Task: estimate the DD-PBE0 on HSE06 geometries result for N_O–Li_Ga in β-Ga₂O₃ [C2/m, No. 12] (charge 0, spin 1/2, on the O site with 3 Ga at a mean 1.91 Å and the Ga site with 6 O at a mean 2.00 Å, about C1 symmetry, nucleus: Li with 5 O at 1.94 to 2.22 Å, part of the defect, 2.98 Å from the atom with the most spin).
Answer: isotropic ⁷Li hyperfine coupling a -0.13 MHz, axial ⁷Li hyperfine coupling b (A∥ = a + 2b) 1.10 MHz, quadrupole coupling eQVzz/h of ⁷Li -0.16 MHz and net spin on the atom (in its Voronoi cell) 0.004 electrons